First-principles data

Cl adsorbed on clean GaN(10-10), coverage 2.0 nm⁻², surface area of 0.99 nm² per cell; r2SCAN+rVV10; initial-state mean Bader charge of the surface gallium atoms that go on to bond 1 added Cl 1.55 e; post-modification mean Bader charge of surface Ga bound to 1 added Cl 1.69 e; ⟨d(Ga–N)⟩ of the intact back bonds before modification for surface Ga bonded to 1 of the added Cl atoms 1.867 angstrom; final mean length of surviving Ga–N back bonds at surface Ga coordinated by 1 added Cl 1.933 angstrom
initially clean SrO-terminated tetragonal SrTiO3(001) slab with 7.4 HF per square nanometre adsorbed, surface area of 1.21 nm² per cell; r2SCAN+rVV10 (remark: a rebuilt layer, which a real surface needn't reach); initial-state mean Bader charge of the surface strontium atoms that go on to bond 2 added F 1.61 e; post-modification mean Bader charge of surface Sr bound to 2 added F 1.66 e; ⟨d(Sr–O)⟩ of the intact back bonds before modification for surface Sr bonded to 2 of the added F atoms 2.672 angstrom; final mean length of surviving Sr–O back bonds at surface Sr coordinated by 2 added F 2.737 angstrom
(000-1) face of 4H-SiC with one H on each top C atom, after adsorbing 3.1 HCl units per nm², surface area of 0.98 nm² per cell; r2SCAN+rVV10 (remark: a rebuilt layer, which a real surface needn't reach; on the hexagonally stacked one of this polytype's two terraces); initial-state mean Bader charge of the surface carbon atoms that go on to bond 1 added H -2.42 e; post-modification mean Bader charge of surface C bound to 1 added H -1.70 e; ⟨d(C–Si)⟩ of the intact back bonds before modification for surface C bonded to 1 of the added H atoms 1.877 angstrom; final mean length of surviving C–Si back bonds at surface C coordinated by 1 added H 1.865 angstrom
initially bare MgO(100) after replacing 8.5 O per nm² with S, surface area of 1.41 nm² per cell; r2SCAN+rVV10 (remark: a rebuilt layer, which a real surface needn't reach); initial-state mean Bader charge of the surface magnesium atoms that go on to bond 2 added S 1.74 e; post-modification mean Bader charge of surface Mg bound to 2 added S 1.72 e; ⟨d(Mg–O)⟩ of the intact back bonds before modification for surface Mg bonded to 2 of the added S atoms 2.092 angstrom; final mean length of surviving Mg–O back bonds at surface Mg coordinated by 2 added S 2.077 angstrom
a rearranged form of fluorinated α-Al2O3(1-102), with terminal F and bridging F, after adsorbing 6.6 HF per nm², 1.22 nm² cell; r2SCAN+rVV10 (remark: a rebuilt layer, which a real surface needn't reach); initial-state mean Bader charge of the surface aluminum atoms that go on to bond 1 added F 2.60 e; post-modification mean Bader charge of surface Al bound to 1 added F 2.62 e; bond distance before modification, averaged over the intact back bonds to the F and O neighbors of surface Al that goes on to bind 1 added F 1.798 angstrom; average length of intact back bonds to F and O after modification, for surface Al bonded to 1 added F 1.871 angstrom
O adsorbed on clean InP(110), coverage 12.2 nm⁻², surface area of 1.47 nm² per cell; r2SCAN+rVV10 (remark: a rebuilt layer, which a real surface needn't reach); initial-state mean Bader charge of the surface phosphorus atoms that go on to bond 4 added O -0.82 e; post-modification mean Bader charge of surface P bound to 4 added O 3.87 e
F adsorbed on clean GaAs(110), coverage 4.4 nm⁻², surface area of 1.35 nm² per cell; r2SCAN+rVV10 (remark: a rebuilt layer, which a real surface needn't reach); pre-modification mean Bader charge, lifted surface Ga bonded to 3 added F 0.68 e; average Bader charge after modification on lifted surface Ga bonded to 3 added F 1.62 e; ⟨d(Ga–As)⟩ before modification (unbroken back bonds, lifted surface Ga bound to 3 added F) 2.417 angstrom; mean interatomic distance r(Ga–As) in the modified structure for intact back bonds of outward-displaced surface Ga coordinated by 3 added F 2.409 angstrom
initially bare ZrN(100), after adsorbing 4.8 I per nm², 0.84 nm² cell; r2SCAN+rVV10; initial-state mean Bader charge of the surface zirconium atoms that go on to bond 1 added I 1.99 e; post-modification mean Bader charge of surface Zr bound to 1 added I 2.16 e; ⟨d(Zr–N)⟩ of the intact back bonds before modification for surface Zr bonded to 1 of the added I atoms 2.268 angstrom; final mean length of surviving Zr–N back bonds at surface Zr coordinated by 1 added I 2.303 angstrom